formula; theory; remark; thermochemical threshold energy at 0 K [eV]
RhO₂⁺ + O + 2e⁻ channel in electron ionization of gaseous RhO₃; B2GP-PLYP-D3(BJ)//ωB97X-D3(BJ); not checked against measurements; 13.07